HSE06 gives tetragonal Zr₈NiPtGa₂ (P422) a formation energy from the elements of -0.53 eV/atom.